Computed values

ordered Mg0.5Zn0.5As in #29
functional: HSE
calculated Eg^dir: 1.07 eV
calculated Eg (with SOC): 1.04 eV